First-principles data

TiPd2 intermetallic in I4/mmm, no. 139, Sb substitutional on Pd, 1 out of 18 by DFT-HSE06 (remark: doubtful: it includes the strain energy of another functional's geometry) → energy of substitution -0.48 eV
AuCuNi3Sn2 intermetallic in Cm, no. 8, (010) facet, t_film = 3.9 Å by DFT-HSE06 → calculated energy band gap 0.00 eV
TaPtTe5 in Cmcm, neutral H interstitial, 42-atom cell, from the pure elements by r2SCAN+D3(BJ) → E_form 0.84 eV
Nb2Mo3 intermetallic in P4/mmm, no. 123, (110) facet, t_film = 9.0 Å by DFT-HSE06 → WF 4.42 eV
scandium rhodium silicide ScRh2Si in I4/mmm, no. 139, neutral Sc on the Rh site, pure-element reservoirs, 32-atom supercell by DFT-HSE06 (remark: doubtful: it includes the strain energy of another functional's geometry) → E_form 2.18 eV
NiPdAl2Pb2 intermetallic in P-4m2, no. 115 by PET-OMat-S (machine-learned potential) → ΔH_mix relative to NiAlPb (F-43m) and PdAlPb (F-43m) 0.930 meV atom⁻¹
barium strontium sulfide Ba2SrS3 in P-3m1, no. 164, (10-10) facet, t_film = 15.2 Å by DFT-r2SCAN → calculated direct gap Eg,dir 1.889 eV
AlGa3Ge4Se4 in Pm, no. 6 by r2SCAN+D3(BJ) → calculated energy band gap 0.86 eV
indium gallium aluminum nitride InGa5Al2N8 in P-4m2, no. 115, Si substitutional on N (next to 1 Al and 3 Ga), 1 out of 16 by r2SCAN+rVV10 → total spin magnetic moment of the cell 1 μ_B, highest spin magnetic moment among all atomic sites 0.219 μ_B
Ga4InP4Sb in Imm2, no. 44 by r2SCAN+SOC (remark: doubtful: it includes the strain energy of another functional's geometry) → heat of formation -0.39 eV per atom
(010)-oriented β-YF3-type F3Gd surface, t_film = 3.5 Å by DFT-PBEsol → surface energy γ 0.48 J m⁻²
Co3Pd in I4/mmm, Cu substituting for Co (site 2 of 2), 6.67% Cu by DFT-PBEsol → density of electronic states g(E) within roughly 0.4 eV on either side of the Fermi level 1.050 states/eV per atom, spin polarization near the Fermi level -67.42 %, total spin magnetic moment of the cell 25.98 μ_B, highest spin magnetic moment among all atomic sites 1.800 μ_B